Simulation summary

second intermediate in the aqueous cleavage of the Si-Si bond of Si(OSiH3)(SiH3)2-SiH3 (a cluster model of silicon under its native oxide) by HF2⁻, 3 further explicit waters, etchant at 1 mol/L, associative path; at this point: with the bond broken and a new group on the center by ωB97M-V/SMD//B3LYP-D4 => Si-Si Wiberg bond order (bond to the leaving group) 0.03, intrinsic atomic orbital charge on the central Si 1.08 e, intrinsic atomic orbital charge on the leaving Si -0.24 e, Si-F Wiberg bond order (new bond) 0.58
the reaction Ir(acac)2* → Ir(acac)* + acac* on Ir(100), acac: acetylacetonate by rev-vdW-DF2 (remark: the barrier may be far too high, as the path may not begin at the reactant's lowest pose) => Ir-O distance in the transition state (breaking bond) 2.44 Å, magnitude of the transition state's imaginary frequency (rigid slab) 151 cm-1, net Bader charge on the adsorbate in the transition state -0.92 e, zero-point correction to the forward barrier -0.01 eV
HZO (Pc), vacancy-vacancy pair (V_O–V_Zr), on the O sublattice with 2 Hf and 2 Zr neighbours, average bond length 2.19 Å, total magnetization 0 μB for q = +2 and 1 μB for q = +1, in a metastable structure at q = +1 by DD-r²SCAN => transition level above valence band (+2/+1) 1.62 eV, transition level below conduction band (+2/+1) 4.71 eV
a-In-Ga-O (cation ratio In:Ga = 1:2), O atom (bonded to 1 In and 2 Ga; 3.69 Å from the defect) at interstitial H (charge -1; as a hydroxyl; nearest metals Ga at 2.5 Å, In at 2.7 Å, Ga at 2.8 Å, Ga at 3.0 Å and In at 3.1 Å) by r2SCAN (remark: such values missed their lab check; a learned potential made the glass; metals trap two of the electrons, and in HSE06 such forms are almost never as stable as charge +1) => quadrupole coupling C_Q of ¹⁷O 5.37 MHz, field-gradient asymmetry η 0.57
m-hafnium oxide, zirconium-zirconium pair (Zr_Hf–Zr_Hf), charge -1, spin 1/2, about C1 symmetry, nucleus: Zr with 7 O at 2.09 to 2.30 Å, part of the defect and with the most spin by PBEsol on HSE06 geometries (remark: hardly checked against measurements for such a metal; the orbital term is left out, and may be large; the isotropic part lacks core polarization) => axial ⁹¹Zr hyperfine coupling b (A∥ = a + 2b) -9.14 MHz
BP:Ge (F-43m, N_Ge = 6.7×10²⁰ cm⁻³, 1.56% of B sites), without spin-orbit coupling, periodic arrangement of neutral dopant atoms, undoped bulk r2SCAN cell dimensions by TASK on r²SCAN geometries (remark: not checked against measurements) => Fermi level above the conduction band edge 0.178 eV
hexagonal lanthanum oxide, germanium-germanium pair (Ge_La–Ge_La), charge +1, spin 1/2, about C1 symmetry, nucleus: O with 1 Ge at 1.80 Å and 3 La at 2.52 to 2.72 Å, 1.8 Å from the atom with the most spin, mean of 2 alike by HSE06 (remark: this charge is never the stable one) => isotropic ¹⁷O hyperfine coupling a -40.6 MHz, axial ¹⁷O hyperfine coupling b (A∥ = a + 2b) -16.6 MHz, quadrupole coupling eQVzz/h of ¹⁷O -5.20 MHz, field-gradient asymmetry η 0.17, net spin on the atom (in its Voronoi cell) 0.096 electrons, net s spin on the atom (in its PAW sphere) 0.005 electrons
wurtzite AlN (P63mc), Ca on Al's site next to a vacancy of Al, net spin 1 μB at charge +1 and 0 μB at charge 0 by DD-r²SCAN (remark: the same atoms are lower as another defect; such values missed their lab check) => emission width at 0 K (electron capture at charge +1) 0.57 eV, emission width at 0 K (hole capture at charge 0) 0.44 eV